DFT results

When Ga2GeTe [R3m] is calculated with r2SCAN+D3(BJ), the calculated energy band gap is 0.00 eV. We ran HSE06@PBE on InGaSeTe [P3m1] and found that its calculated energy band gap is 0.92 eV. When SnPbSSe [P3m1] is calculated with HSE03 (remark: doubtful: so small a gap may close between the k-points), the calculated energy band gap is 0.04 eV. When a slab model of the (001) surface of SnO2 (thickness ~8 Å, Si replacing the outermost Sn atoms) is calculated with HSE06, the calculated energy band gap is 1.90 eV. When the (11-20) surface plane of SrCa3O4 [R-3m] (6.9 Å thick film) is calculated with PBE, the calculated energy band gap is 2.32 eV. We ran PBE on the (1 1 0) surface plane of Ti2MnCo [P4/mmm] (6.2 Å thick film) (remark: doubtful) and found that its calculated energy band gap is 0.00 eV. When the (0 1 0) surface plane of MgCd3O4 [Amm2] (8.6 Å thick film) is calculated with PBEsol, the calculated energy band gap is 0.77 eV. When alpha-MgH2 is calculated with r2SCAN, the calculated energy band gap is 4.34 eV. When the (11-20) surface plane of LaBiS3 [P3m1] (9.2 Å thick film) is calculated with LAK, the calculated energy band gap is 2.45 eV. When Ba3B6Ge2O16 [P-1] is calculated with HSE06, the calculated energy band gap is 6.24 eV. When Ta2O5 [Cmmm] is calculated with GLLB-SC, the calculated energy band gap is 4.46 eV. When Ta2O5 (phase not stated) is measured, the band gap is 4.2 eV (300 K). When the (11-20) surface plane of HgAs2O6 [P-31m] (7.4 Å thick film) is calculated with PBE, the calculated energy band gap is 2.09 eV. We ran AM05 on Hf4Zr6AlVN12 [C2] and found that its calculated energy band gap is 0.00 eV. We ran r2SCAN on a slab model of the (001) surface of HfC (thickness ~12 Å, Nb replacing the outermost Hf atoms) and found that its calculated energy band gap is 0.00 eV. When BeZn3S3Se [P3m1] is calculated with HSE03, the calculated energy band gap is 2.98 eV. We ran PBE on the (0 1 0) surface plane of Ta3Nb2C5 [Immm] (8.9 Å thick film) and found that its calculated energy band gap is 0.00 eV. We ran revPBE+D3(BJ) on the (1 1 0) surface plane of AgSe [F-43m] (19.0 Å thick film) and found that its calculated energy band gap is 0.00 eV. When Ga2S3 [Imm2] is calculated with LDA, the calculated energy band gap is 1.26 eV. When Ga2S3 (α) is measured, the optical gap is 3.42 eV (77 K). We ran PBE on a slab model of the (010) surface of Fe3Co (~8 Å thick ({110} of the parent cubic lattice), outermost Co replaced by Pd) and found that its calculated energy band gap is 0.00 eV. When the (100) surface of In2NP [Pmn21] (7.6 Å film) is calculated with PBE, the calculated energy band gap is 0.87 eV. When the (11-20) surface plane of ferroelectric LiTaO3 (5.1 Å thick film) is calculated with PBEsol, the calculated energy band gap is 3.87 eV. In experiments on bulk LiTaO3 (R3c), the band gap is 4.7 eV. We ran r2SCAN+D3(BJ) on In6As4SbP [Cm] and found that its calculated energy band gap is 0.00 eV. When the (0001) surface plane of trigonal Te [P3221] (9.9 Å thick film) is calculated with HSE06, the calculated energy band gap is 0.00 eV. In experiments on bulk Te (P3121), the band gap is 0.34 eV (crystalline Te). We ran PBE0@PBE on Al3BN4 [P-43m] and found that its calculated energy band gap is 5.27 eV.